## elementary step HCOOH* → HCO* + OH* over Mo(321) in the presence of 1.2 preadsorbed C$_6$H$_6$ species per nm², A = 1.67 nm²
optB88-vdW//rev-vdW-DF2 results
remark: the same calculation in rev-vdW-DF2 missed its lab check on clean surfaces' barriers; the clean surface's cell may differ in width
coverage-induced shift of the transition-state energy from its clean-surface value, both relative to the gas phase: -0.10 eV

## rhombohedral perovskite LAO, V$_{O}$-mediated Cl$_{O}$ diffusion, path: the lowest for long-range travel, charge +3
hybrid DFT (HSE06) results
remark: rough, as the host's stress is far from linear; the pair may not be bound; a rival form or path lies close; an unconfirmed saddle; not checked against measurements
lowest eigenvalue of the saddle-point elastic dipole tensor relative to the orientation-averaged ground state (positive for lattice expansion): -9.4 eV
intermediate principal value of the saddle-point elastic dipole tensor relative to the orientation-averaged ground state (positive = expansive): 6.5 eV
largest principal value of the saddle-point elastic dipole tensor relative to the orientationally averaged ground-state dipole tensor (positive for lattice expansion): 11.5 eV

## gas-phase dissociative ionization e⁻ + 4-MeOC6H4NH2 → C7H8NO⁺ (SMILES COc1ccc([NH])cc1) + H + 2 e⁻, parent molecule: 4-methoxyaniline
CCSD(T)//ωB97X-D3(BJ) results
minimum energy thermochemically required for the reaction at 0 K: 10.72 eV

## Ti(NMe2)4 adsorbed on bare θ-TaN(0001), ending in Ta, molecular adsorbate, areal density 1.12 nm⁻²
vdW-DF2 results
remark: the same calculation in r2SCAN+rVV10 missed its lab check; the surface is metastable, as it has a lower form; at best metastable, as a reacted form is lower in r2SCAN+rVV10
adsorption energy (negative if bound): -1.91 eV

## α-cristobalite SiO$_2$(101) slab bearing 4.9 single silanols (≡Si-OH) per square nanometer of surface, band of the O-C stretch of CH2 bonded to C and O (mixed with the C-C stretch of CH3 bonded to C; the 3rd highest in wavenumber of 3 such; one mode per cell) at the reacting site after the step O-H* + Hf(OEt)4 → O-Hf(OEt)3* + EtOH, simulation cell of 1.6 nm²
DFT (PBEsol) results
remark: the product may have lower forms
mean bond length ⟨r⟩ of the stretching bonds: 1.420 angstrom

## A-lanthana, oxygen–silicon defect pair (O$_{i}$–Si$_{La}$), charge +2, spin 1/2, about Cs symmetry, nucleus: La with 7 O at 2.34 to 2.77 Å, 4.77 Å from the atom with the most spin
hybrid DFT (HSE06) results
net spin within the atom's Voronoi cell: 0.001 electrons

## AlH$_2$Cl(ads) → AlHCl(ads) + H(ads) on Al/Cu-terminated η2-CuAl(001) in the b < c < a axis setting
r²SCAN+rVV10//rev-vdW-DF2 results
remark: this method puts whole depositions too far uphill
ΔE$_{rxn}$ (species adsorbed separately): 0.34 eV

## amorphous In-Ga-Zn oxide (In:Ga:Zn = 2:1:3), O atom (bonded to 4 Zn; 3.69 Å from the defect) at interstitial H (charge -1; as a hydroxyl; nearest metals Zn at 2.5 Å, Zn at 2.6 Å, Zn at 2.6 Å, Ga at 2.7 Å and In at 2.7 Å)
DFT (r2SCAN) results
remark: not checked against measurements; a learned potential made the glass; it may ionize in a larger cell; metals trap two of the electrons, and in HSE06 such forms are almost never as stable as charge +1; without the cell's charged background, about 0.2 eV higher per unit of positive charge; with the core hole its sign may differ
ΔE$_B$(O 1s, initial state) with respect to the pristine-film O average: 0.35 eV
initial-state ΔBE(O 1s) vs. the same atom without the defect: 0.05 eV

## β-ZrF4(100), reaction Zr(OH)* + F* + H2O(g) → Zr(OH)2* + HF(g) at a top Zr atom (originally bonded to 6 F), 1.54 nm² cell
r²SCAN+rVV10 results
remark: not checked against measurements
ΔE$_{uptake}$ of the ligand: 0.32 eV

## amorphous Ga-Zn-O with Ga:Zn = 1:1, O atom (bonded to 2 Ga and 1 Zn at 1.88 to 2.00 Å), pristine, quenched model 7
DFT (r2SCAN) results
remark: such values missed their lab check; a learned potential made the glass
¹⁷O QCC (C_Q): 4.08 MHz
electric field gradient asymmetry parameter: 0.83

## amorphous In-Ga-Zn oxide (In:Ga:Zn = 3:2:1), Zn atom (bonded to 4 O; 3.31 Å from the defect) at an O vacancy (charge 0; the missing O was bonded to 1 In, 2 Ga and 1 Zn; nearest metals In at 1.6 Å, Ga at 1.6 Å, Ga at 2.7 Å, Zn at 3.1 Å and Ga at 3.2 Å)
HSE06 on r²SCAN geometries results
remark: such values missed their lab check; a learned potential made the glass; the structure isn't a minimum in HSE06
⁶⁷Zn NQCC (C_Q): 26.3 MHz

## nickel atom replacing aluminum at the Σ3 [1-10](112) symmetric tilt grain boundary in RhAl of CsCl type, A = 0.87 nm² per solute
DFT (r2SCAN) results
remark: not checked against measurements
ΔW$_{sep}$ per solute atom (Rice-Wang), as-cleaved solute site, negative for embrittlement: 0.72 eV
ΔW$_{sep}$ per unit area, no solute redistribution after cleavage: 0.13 J m⁻²
surface segregation energy from a substitutional site in bulk RhAl, solute left at its as-cleaved site (negative if bound): 0.47 eV

## diffusion of the interstitial N along the coincidence interface of RhAl(110) with O-terminated α-quartz SiO2(0001), coincidence-site match of 10:6 surface cells, θ = 0°, SiO$_2$ strain 0.9%, -1.1%
DFT (r2SCAN) results
remark: this method missed its lab check; an idealized interface; metastable, as the host can rebuild around the defect
defect segregation energy with respect to bulk RhAl (negative = bound): -3.23 eV

## C(CHCH$_2$)CHCHCHCH ring adsorbed on Rh(100)
rev-vdW-DF2 results
remark: this method missed its lab check
E$_f$ (vs. CH$_4$(g), H$_2$(g)): 4.45 eV

## Co(0001) (clean surface), Cl atom (bonded to Mo) of intact adsorbed MoOCl4, adsorbed at a surface density of 1.19 × 10¹⁴ per cm²
r²SCAN on r²SCAN+rVV10 geometries results
remark: at best metastable, as a reacted form is lower
ground-state q$_{Bader}$(Cl): -0.51 e

## Ge (space group Fd-3m), Ag on Ge's site at the 30° Shockley partial, Burgers vector 1/6⟨112⟩, line along ⟨110⟩, glide plane (111), core structure: glide set, with its core atoms paired along the line, one defect per 16.1 Å of line
dielectric-dependent r²SCAN hybrid on r²SCAN geometries results
remark: the same calculation in r2SCAN missed its lab check in Si; an electronic state is unsure
defect–dislocation interaction energy at defect charge q = -1, with attraction counted as positive: 1.36 eV

## vacant Ge site near the boundary between GeO$_2$ and a Ge(001) substrate, 8.4 Å on the Ge side of interface 2, site bonded to 4 Ge atoms
hybrid DFT (HSE06) results
remark: one site in one model; this method missed its lab check
isotropic hyperfine coupling constant A$_{iso}$ of the 73Ge nucleus with the most spin density, charge state -3: -144.0 MHz

## a-Si$_2$N$_2$O (1.7 NH$_2$ nm⁻², 3.4 OH nm⁻², 3.4 NH nm⁻²), etch step (*NH)2(*O)Si(OH) + HF(g) + NH3(g) → (*NH)(*O)SiF(OH) + *NH2 + NH3(g) (HF breaking the Si-N back bond, with NH3 as the proton's relay), reacting Si: initial d(Si-O) = 1.62, 1.66 Å, d(Si-N) = 1.70, 1.73 Å, 1.73 Å bond broken, 1.18 nm² supercell
HSE06-D3(BJ)//r²SCAN+rVV10 results
remark: r2SCAN+rVV10 missed its lab check on barriers; a higher saddle may lie on the way; its edge-sharing tetrahedra may be unusually reactive; one patch of a glass that a learned potential made; one site of one small amorphous model; the surface is metastable, as it has a lower form
TS energy relative to isolated reactants: -0.52 eV
reverse barrier from the adsorbed products: 0.75 eV

## fluorinated m-ZrO$_2$(-111), F areal density 18.0 × 10¹⁴ cm⁻², ligand transfer F* + NbCl5 → Cl* + NbFCl4, which hands Cl to a top Zr atom (originally bonded to 5 F and 3 O), cell area 1.33 nm²
transition-state theory on ωB97M-V//r²SCAN+rVV10 results
remark: r2SCAN+rVV10 missed its lab check on barriers; a higher saddle may lie on the way; the products lie above the transition state; the starting site has a lower form; the surface is metastable, as it has a lower form
log10 of the gas-surface reaction rate per open site in s⁻¹ at 1 Torr and 150 °C, gas phase as the initial state: 3.6
log10 of the gas-surface reaction rate per open site in s⁻¹ at 1 Torr and 250 °C, gas phase as the initial state: 2.8
log10 of the gas-surface reaction rate per open site in s⁻¹ at 1 Torr and 350 °C, gas phase as the initial state: 2.3
log10 of the surface reaction rate constant in s⁻¹ at 150 °C, from the adsorbed state: 6.4
log10 of the surface reaction rate constant in s⁻¹ at 250 °C, from the adsorbed state: 7.4
log10 of the surface reaction rate constant in s⁻¹ at 350 °C, from the adsorbed state: 8.2

## homogeneous gas-phase protolytic reaction between Co(CH$_2$CHCH$_2$)(CO)$_3$ and H$_2$O$_2$ producing Co(OOH)(CO)$_3$ and CH$_3$CHCH$_2$
transition-state theory with Eckart tunneling on ωB97M-V//ωB97X-D3(BJ) results
remark: this method missed its lab check on rates; needs a change of spin, so may be far slower; another path, which needs no crossing of spins, may set the rate
log10(k$_∞$/cm³ molecule⁻¹ s⁻¹) at 100 °C on the triplet surface: -24.3
log10(k$_∞$/cm³ molecule⁻¹ s⁻¹) at 200 °C on the triplet surface: -21.9
log10(k$_∞$/cm³ molecule⁻¹ s⁻¹) at 300 °C on the triplet surface: -20.2
log10(k$_∞$/cm³ molecule⁻¹ s⁻¹) at 400 °C on the triplet surface: -19.0

## the aqueous oxidation of the Si-H bond of Si(OH)3-H by H2SO5, 3 further explicit waters, etchant at 1 mol/L, its parts already together, multistep oxidation
ωB97M-V/C-PCM//B3LYP-D4 results
remark: this method missed its lab check
Gibbs free energy barrier at 25 °C (largest rise from the reactants or any preceding minimum): 100.6 kJ/mol
lg(k/s⁻¹) per bond from Eyring theory at 25 °C and c(preassociated etchant) = 1 mol/L: -4.8

## amorphous InGaZnO$_4$ generated with a cooling rate of 3 K/ps, O atom (bonded to 1 In and 2 Ga; 2.59 Å from the defect) at an O vacancy with one H 3.4 Å away (charge -1; as H on metal; the missing O was bonded to 2 Ga and 2 Zn; the metals nearest to the vacant site are Zn at 1.3 Å, Zn at 1.6 Å, Ga at 2.3 Å, In at 2.8 Å and Ga at 3.2 Å)
DFT (r2SCAN) results
remark: not checked against measurements; a learned potential made the glass; it may ionize in a larger cell; metals trap two of the electrons, and in HSE06 such forms are almost never as stable as charge +1; without the cell's charged background, about 0.2 eV higher per unit of positive charge; with the core hole its sign may differ
ΔE$_B$(O 1s, initial state) with respect to the pristine-film O average: -0.55 eV
initial-state ΔBE(O 1s) vs. the same atom without the defect: -0.22 eV

## gallium(III) arsenide (GaAs), hydrogen–magnesium defect pair (H$_{i}$–Mg$_{Ga}$), charge 0, Cs symmetry, local vibrational mode: the 2nd highest of 5
DFT (r2SCAN) results
remark: the cell may be too small; less sure, as it changed much with one k-point
deuterium isotopic shift Δν in the harmonic approximation (D substituted for the defect H): -160.6 cm^-1
harmonic frequency ratio r = ω(H)/ω(D) for deuterium substitution of the defect's hydrogen: 1.348
harmonic isotopic frequency shift on replacing ²⁴Mg with ²⁶Mg at the defect's Mg site: -1.3 cm^-1

## interstitial H near the interface of nitrided SiO2 on Si(110), 9.4 Å into the Si from interface 1, bonded to 2 Si at charge +1, bonded to 1 Si at charge -1
HISS results
remark: one site in one model; its depth differs with its charge; the same calculation in HSE06 missed its lab check
ε(+1/-1) − E$_{VBM}$, Si: 1.08 eV